| crystal | space group | theory | largest atomic moment [μB] | magnetisation [T] | size of the spin polarisation at Fermi level [%] | lead of parallel spins over the best other order [meV per magnetic atom] |
|---|---|---|---|---|---|---|
| Fe7Ge | Fm-3m | r2SCAN | 2.93 | 2.26 | 42 | 136 |